{"formula": "Ta5Cr", "sg": "C2/m", "case": "(100) surface, 9.7 Å film", "xc": "r2SCAN meta-GGA", "specific surface energy [J m⁻²]": 2.56}
{"formula": "RbVBr3", "sg": "P63/mmc, No. 194", "case": "(10-10) surface plane, 19.0 Å thin film", "xc": "HSE06 hybrid DFT", "ionization potential [eV]": 4.67}
{"formula": "SrRuFeO6", "sg": "P312, No. 149", "case": "(11-20) surface plane, 7.6 Å thin film", "xc": "r2SCAN+rVV10", "conduction band minimum below the vacuum level [eV]": 5.77}
{"formula": "MnFeS3", "sg": "P21/m, No. 11", "case": "(110) surface plane, 11.2 Å thin film", "xc": "DFT (PBEsol)", "remark": "doubtful", "specific surface energy [J m⁻²]": 1.37}